Computed values

Within optB86b-vdW on r2SCAN geometries, Fe diffusing by the vacancy mechanism in TiC (space group Fm$\bar{3}$m, No. 225) (substitutional on the C site, paired with V_C) (remark: not checked against measurements) is found to have an E$_b$(solute–vacancy), with E$_b$ > 0 for attraction of 0.13 eV.